Simulation summary

## ordered Rb0.5K1.5SeBr3Cl3 [No. 160]
PBE+D3 results
remark: doubtful: it includes the strain energy of another functional's geometry
energy of mixing from K2SeBr3Cl3 and Rb2SeBr3Cl3 in the R-3m structure: 0.542 meV/atom

## In2GaSb3 [P3m1], neutral Cu interstitial, 24-atom cell
DFT-PBE results
density of states within about 0.4 eV of the Fermi level: 0.104 states/eV per atom

## Co2PdNi [No. 47], (110) surface plane, 4.2 Å film
DFT-r2SCAN results
net magnetic moment: 1.3 μB/atom

## Pd2AuSn2 [P3m1]
DFT-PBEsol results
lattice constant a: 4.444 Å
lattice constant c: 5.600 Å

## Ce2SnSiO8 [I-4m2]
DFT-PBE results
lattice constant a: 7.177 Å
lattice constant c: 6.654 Å

## MgZn2O3 [No. 44], (010) surface plane, 14.5 Å film
DFT-PBE results
electron affinity: 4.5 eV

## SrZnNF [No. 129], (100) surface plane, 3.7 Å film
AM05 results
surface energy: 0.8 J/m2

## LaNiZnSi [Cmmm], (100) surface, 8.3 Å film
DFT-r2SCAN results
density of states within about 0.2 eV of the Fermi level: 0.550 states/eV per atom